We ran RPBE on S-decorated Σ11 (113)[1$\bar{1}$0] STGB of FCC Cu (1.18 at/nm² of solute) (remark: the same calculation in r2SCAN missed its lab check) and found that its ΔE$_{seg}$ of the lowest-energy segregation site vs. the most stable bulk Cu site (negative = favourable) is -0.30 eV.